First-principles data

[HSE] Ag3HgPO4 [P1], carriers: holes: smallest eigenvalue of the HSE06 hole effective mass tensor = 0.66 m_e, mh* in the heaviest direction (HSE06) = 18.97 m_e, assured DOS mass md* for holes from HSE06 = 2.45 m_e, p-type Fermi surface complexity factor calculated with the HSE06 hybrid functional = 3.5, assured hole Fermi surface complexity factor (HSE06) = 2.6, smallest HSE06-calculated vertical energy distance from the hole band to the next band near the VB edge = 0.85 eV
[HSE] LuHfNb3W3O20 [Cmm2], carriers: holes: smallest eigenvalue of the HSE06 hole effective mass tensor = 0.21 m_e, assured DOS mass md* for holes from HSE06 = 3.60 m_e, p-type Fermi surface complexity factor calculated with the HSE06 hybrid functional = 33.1, assured hole Fermi surface complexity factor (HSE06) = 14.4, smallest HSE06-calculated vertical energy distance from the hole band to the next band near the VB edge = 0.38 eV
[HSE] AuVO3 [Imma], carriers: holes: smallest eigenvalue of the HSE06 hole effective mass tensor = 0.31 m_e, assured DOS mass md* for holes from HSE06 = 2.09 m_e, p-type Fermi surface complexity factor calculated with the HSE06 hybrid functional = 4.8, assured hole Fermi surface complexity factor (HSE06) = 4.8, smallest HSE06-calculated vertical energy distance from the hole band to the next band near the VB edge = 1.62 eV
[HSE] Ag₃Ge₅P₆ [No. 217], carriers: holes: smallest eigenvalue of the HSE06 hole effective mass tensor = 0.66 m_e, mh* in the heaviest direction (HSE06) = 0.66 m_e, assured DOS mass md* for holes from HSE06 = 5.22 m_e, p-type Fermi surface complexity factor calculated with the HSE06 hybrid functional = 22.3, assured hole Fermi surface complexity factor (HSE06) = 22.3, smallest HSE06-calculated vertical energy distance from the hole band to the next band near the VB edge = 0.85 eV
[HSE] CuCdO₂ [No. 123], carriers: holes (remark: without spin-orbit coupling): smallest eigenvalue of the HSE06 hole effective mass tensor = 0.50 m_e, hole density-of-states effective mass (HSE06) = 5.35 m_e, assured DOS mass md* for holes from HSE06 = 5.34 m_e, p-type Fermi surface complexity factor calculated with the HSE06 hybrid functional = 19.4, assured hole Fermi surface complexity factor (HSE06) = 19.4, smallest HSE06-calculated vertical energy distance from the hole band to the next band near the VB edge = 0.10 eV
[HSE] InS [No. 140], carriers: holes: smallest eigenvalue of the HSE06 hole effective mass tensor = 0.34 m_e, mh* in the heaviest direction (HSE06) = 3.49 m_e, assured DOS mass md* for holes from HSE06 = 0.76 m_e, p-type Fermi surface complexity factor calculated with the HSE06 hybrid functional = 2.0, assured hole Fermi surface complexity factor (HSE06) = 2.0, smallest HSE06-calculated vertical energy distance from the hole band to the next band near the VB edge = 1.51 eV
[HSE] ordered W₀.₅Mo₀.₅Se₂ [No. 187], carriers: holes: smallest eigenvalue of the HSE06 hole effective mass tensor = 0.59 m_e, mh* in the heaviest direction (HSE06) = 1.31 m_e, assured DOS mass md* for holes from HSE06 = 0.75 m_e, p-type Fermi surface complexity factor calculated with the HSE06 hybrid functional = 1.1, assured hole Fermi surface complexity factor (HSE06) = 1.1, smallest HSE06-calculated vertical energy distance from the hole band to the next band near the VB edge = 0.40 eV
[HSE] TiSn₂O₄ [No. 135], carriers: holes: smallest eigenvalue of the HSE06 hole effective mass tensor = 1.26 m_e, mh* in the heaviest direction (HSE06) = 1.52 m_e, hole density-of-states effective mass (HSE06) = 3.03 m_e, assured DOS mass md* for holes from HSE06 = 3.03 m_e, p-type Fermi surface complexity factor calculated with the HSE06 hybrid functional = 3.4, assured hole Fermi surface complexity factor (HSE06) = 3.4